First-principles data

According to PBEsol, Bi at the vanadium position (Bi_V) in tetragonal GdVO4 (I4_1/amd) (1 out of 6) has a lattice constant a of 7.230 Å, a lattice constant c of 6.407 Å, a mean distance from the doped site to its 4 nearest neighbours of 1.973 Å and a change in volume per atom of 3.038 %. According to HSE06, CaMgF4 (C2/c) has a calculated band gap of 9.24 eV. According to MACE-MPA-0 (machine-learned potential), tetragonal Sc5IrZn4 (P4/mmm) has an energy of formation of -0.52 eV/atom. At the r2SCAN level, tetragonal CaZrIr2Al (I-4m2) shows an energy of formation of -0.81 eV/atom. According to PBEsol, the (100) surface of YBiV2O8 (I-4m2) (7.2 Å film) has an electron affinity of 4.15 eV. According to PBEsol, Sr2PoS (P4/mmm) has a volume of 33.0 Å³/atom. According to HSE06, the (110) surface of GaAlNAs (P2221) (7.1 Å film) has an electron affinity of 3.92 eV. According to LDA, monoclinic SrMgAu2Ga2 (C2/m) has a density of states within about 0.4 eV of the Fermi level of 0.356 states/eV per atom. According to rVV10, monoclinic Sn2InSbTe5 (P2_1) has an energy of formation of -0.21 eV/atom. At the PBEsol level, the (010) surface of orthorhombic TiVO4 (Pmc2_1) (slab thickness = 8.7 Å) shows a net moment of 0.17 μB/atom. At the PBEsol+D3(BJ) level, Cl at the S position (Cl_S) (5-fold site) in monoclinic Ba2SiO2S2 (P2_1/m) (1 out of 8) (remark: doubtful: it includes the strain energy of another functional's geometry) shows a substitution energy of 0.93 eV. At the PBEsol level, orthorhombic SrCa3MgZn3 (Fmmm) shows a density of states within about 0.4 eV of the Fermi level of 0.758 states/eV per atom and an energy of mixing from Sr4MgZn3 and Ca4MgZn3 in the I4/mmm structure of 9.590 meV/atom.